DFT results

Crystal  Symmetry  Functional  Result
MoTaS₄  Pm, #6  HSE06 hybrid DFT  calculated bandgap 0.6 eV
V₂NpNa₃Se₆  C2/m, #12  r2SCAN meta-GGA  site-resolved magnetic moment (Np) 3.24 Bohr magnetons; site-resolved magnetic moment (V) 2.18 Bohr magnetons
VTiO₃  R3̄, #148  r2SCAN+U shifted to the HSE06 gap  calculated absorption edge offset above Eg 0.26 eV; energy at which direct absorption first reaches 10 per micrometre 1.93 eV; α at 589 nm (direct transitions only) 51 per μm; ideal solar cell efficiency η (thickness L = 0.5 μm, direct absorption) 19.8 %
K2Sb4S7  C2/c  r2SCAN+rVV10  K/μ 1.98; speed of sound (longitudinal) 3.19 km s⁻¹; shear wave velocity 1.75 km s⁻¹; Debye-averaged speed of sound 1.95 km s⁻¹; Debye temperature 194 K; minimum lattice thermal conductivity κ_min 0.42 W/(m K)